First-principles data

reaction MoH2Cp2* → MoHCp2* + H* on Mo(110) precovered with 1.7 (Cp) per nm², 1.75 nm² cell by harmonic transition-state theory on r²SCAN+rVV10//rev-vdW-DF2 (remark: the same calculation in rev-vdW-DF2 missed its lab check on clean surfaces' barriers; may be too fast, as any rise to the separated fragments isn't counted) => log10 k_f(200 °C) in s⁻¹ 9.0, log10 k_f(300 °C) in s⁻¹ 9.8, log10 k_f(400 °C) in s⁻¹ 10.4, log10(reaction probability per collision from the gas) at 300 °C, site blocking by the layer ignored 0.0
Me-amd* + SiH₃* formation from SiH₃N(C(CH₃)(NCH₃))(CH₃)* on a (10-15)-oriented Ru surface, Me-amd: N,N'-dimethylacetamidinate by harmonic transition-state theory on rev-vdW-DF2 (remark: this method missed its lab check on barriers; it probably has a faster way to split; further bonds break past the saddle) => log10 k_f(200 °C) in s⁻¹ 4.6, log10 k_f(300 °C) in s⁻¹ 6.2, log10 k_f(400 °C) in s⁻¹ 7.3, log10(k_rev/s⁻¹) at 300 °C, per site at unit coverages 3.5, log10 of the reactive sticking coefficient at 300 °C 0.0